First-principles data

Ir5Ge in C2/m by r2SCAN → total magnetic moment per atom 0.00 Bohr magnetons per atom
CsRbSnGeI4Br2 in P21 by r²SCAN+rVV10 → shear modulus 6 GPa, E 16 GPa
trigonal RhTi₃Se₆(21̄1̄2) slab in #162 by RPBE → adsorption energy of atomic hydrogen at the GGA-RPBE level -0.09 eV
BaPbS2 in P21/c by r²SCAN+rVV10 → atomic volume 30.4 Å³ per atom
cubic Hf₂CN in #227 by r2SCAN → average surface energy of the equilibrium crystal shape 1.77 J m⁻², equilibrium morphology flatness 1, elongation ratio of the Wulff shape 1, energy of formation of a 5 nm nanocrystal -1.362 eV per atom
Mg3ZnS4 in P-43m by r2SCAN → high-frequency dielectric constant ε∞ (r2SCAN) 4.13
monoclinic Sc₂Hf₃MoN₆(101̄) slab in #12 by r2SCAN → surface energy γ 1.55 J m⁻²
tetragonal CaPbMg₁₄Te₁₆ in #115 by r2SCAN → signed distance to the hull of all other phases (positive above) 47 meV atom⁻¹
Ge4TeSe3 in R3m, (21-31) surface by r²SCAN+rVV10 (remark: perhaps lowered by a distortion) → surface energy γ 0.40 J m⁻²
CrTi2N3 in I4/mmm by r2SCAN → volumetric mass density 5.65 g/cm³, signed distance to the hull of all other phases (positive above) 28 meV atom⁻¹, cohesive energy 6.09 eV per atom, electronic density of states at the Fermi level N(EF) 0.39 per eV per atom
hexagonal HfCu₂(101̄1) slab in #191 by r2SCAN → electron work function 4.22 eV
cubic SrPdSi(221) slab in #198 by r2SCAN → surface energy γ 1.14 J m⁻²
hexagonal Ta₄AuC₂ in #194 by PBEsol → ΔEf -0.56 eV per atom
trigonal AlSiCN in #156 by r2SCAN → total magnetic moment per atom 0.00 Bohr magnetons per atom
trigonal Fe₃Rh₂Ga in #164 by r2SCAN → bulk modulus K 198 GPa
orthorhombic Hf₂TiO₃N₂(010) slab in #36 by r2SCAN → surface energy γ 1.08 J m⁻²
Hf18Sn5SbO48 in P2 by HSE06 → computed energy band gap 2.74 eV
rhombohedral NaSr₂Hf₄Zn₁₂ in #160 by r²SCAN+rVV10 → ΔEf -0.24 eV per atom
tetragonal Cd₃Te₂Cl₂ in #137 by G0W0 from r²SCAN (with r²SCAN's spin-orbit coupling added) → computed G0W0+SOC direct band gap 2.12 eV, computed G0W0+SOC direct–fundamental gap difference 0.00 eV
Sr4Cd2As2Se3 in P-3m1 by G0W0 with spin-orbit coupling → computed energy band gap 1.49 eV
monoclinic CaNi₂In₂(001) slab in #12, ISPIN = 1 by r2SCAN → surface energy γ 1.12 J m⁻²
orthorhombic ordered Sb₂Se₁.₅S₁.₅ in #26 by r²SCAN+rVV10 → total magnetic moment per atom 0.00 Bohr magnetons per atom
monoclinic CoSi₃P₃(021) slab in #8, ISPIN = 1 by r2SCAN (remark: may be polar) → surface energy γ 1.42 J m⁻²
Pt7Zn in Fm-3m by r2SCAN → volumetric mass density 19.75 g/cm³, signed distance to the hull of all other phases (positive above) -10 meV atom⁻¹, cohesive energy 5.36 eV per atom, electronic density of states at the Fermi level N(EF) 1.16 per eV per atom